the Hg0.25Mg0.75S/MgS0.9375Se0.0625 heterojunction on a (001) ZnSe substrate was studied in HSE06+SOC, where its electron barrier from the first layer into the second equals 0.984 eV, its hole barrier from the first layer into the second equals 0.484 eV, its theoretical first layer's gap equals 2.879 eV and its theoretical second layer's gap equals 4.347 eV. Within r²SCAN+rVV10, orthorhombic TiSi(210) deposited on tetragonal WSi2(001) is found to have a work of separation of 2.65 J/m², a shortest distance across of 2.26 Å and a contact potential of -0.14 eV. Within r²SCAN+rVV10 with HSE06 band edges, the tetragonal SnF4(001)/hexagonal SrCuAs(10-10) heterojunction is found to have a valence offset (film less substrate) of -4.96 eV and a conduction offset (film less substrate) of 0.06 eV. Within r²SCAN+rVV10, tetragonal TaRu(101) deposited on cubic ZrRh3(100) is found to have a work of separation of 5.01 J/m², a shortest distance across of 2.42 Å and a contact potential of 0.01 eV.